DFT results

RhBaGe2 (Cmcm) | r2SCAN | L*: 72 | CIE a*: 1 | b* coordinate in CIELAB colour space: 9 | CIELAB chroma C*: 9
VW2Cr (Fm-3m) | r2SCAN | L*: 80 | CIE a*: 0.00 | b* coordinate in CIELAB colour space: -1 | CIELAB chroma C*: 1
Y2Ni2Al (Cmmm) | r2SCAN | L*: 80 | CIE a*: -1 | b* coordinate in CIELAB colour space: 5 | CIELAB chroma C*: 5
AlPtCoSc (F-43m) | r2SCAN | L*: 74 | CIE a*: -3 | b* coordinate in CIELAB colour space: 3 | CIELAB chroma C*: 4
Ga2InMg3 (P4/mmm) | r2SCAN | L*: 88 | CIE a*: -1 | b* coordinate in CIELAB colour space: -6 | CIELAB chroma C*: 6
YIr3 (R-3m) | r2SCAN | L*: 83 | CIE a*: 1 | b* coordinate in CIELAB colour space: 4 | CIELAB chroma C*: 4
IrOsSc2 (Fm-3m) | r2SCAN | L*: 73 | CIE a*: 4 | b* coordinate in CIELAB colour space: 5 | CIELAB chroma C*: 7
In2Zn3Ba2 (C2/m) | r2SCAN | L*: 74 | CIE a*: -1 | b* coordinate in CIELAB colour space: -4 | CIELAB chroma C*: 4